DFT results

When half-Heusler TiPtGe (+1.6% [001] uniaxial strain) is calculated with DFT (PBEsol), the energy relative to the unstrained cell is 1.434 meV/atom and the uniaxial stress, positive in tension is 1.806 GPa. We ran DFT (PBEsol) on rock-salt hafnium monocarbide [Fm-3m, no. 225] and found that its bulk modulus is 254 GPa. Experiment gives it a bulk modulus of 241 GPa (298 K).